Within r²SCAN+rVV10, the band of the antisymmetric Si-C stretch of CH3 bonded to Si (mixed with the motion of the slab's own bonds; rock of CH3 bonded to Si; 2 modes per cell) at the reacting site before the step O-SiMe3* + MoO2Cl2 → O-MoO2Cl* + SiMe3Cl (earlier: SiMe3(NMe2) binds at O-H and loses NMe2 as HNMe2) on α-cristobalite SiO₂(101) surface with 4.9 single silanol groups per nm² (A_cell = 1.6 nm²) (remark: not checked against measurements; less sure, as it couples to atoms that were held) is found to have an infrared intensity (per cell, field normal to the surface) of 0.4 km/mol.